Calculations on a surface Ru atom (bonded to H and 9 Ru, and to C of the adsorbate; 1.2 Å below the adsorbate-free surface's top heavy atom) beside the adsorbed product of the step Ru(EtCp)2 → C14H17Ru* + H* (Ru(EtCp)2 dissociates at a C-H bond of an ethyl's CH3) on O-precovered Ru(0001) (0.25 ML, hcp sites, 2×2) (at a coverage of 0.99/nm²) with RPBE ΔSCF on r2SCAN+rVV10 geometries (remark: its lab check passed, but had no case like this; the product may have lower forms) yield a Ru 3d5/2 core-level binding energy relative to E_F (calibrated against one experimental peak) of 279.61 eV and a XPS chemical shift of Ru 3d5/2 from the substrate component of -0.39 eV.